Simulation summary

Q: What does SCAN+rVV10 give for Cd4Te3S (space group P-43m)?
A: The alloy formation enthalpy from the F-43m parent compounds CdTe and CdS is 27.25 meV atom⁻¹.